Calculated properties

NiMnIn2O6 (space group P21/c) | r2SCAN+U | shear modulus: 87 GPa | Young's modulus: 227 GPa
MoNb$_3$O$_6$ (space group P1) | r2SCAN+U | shear modulus: 85 GPa | Young's modulus: 226 GPa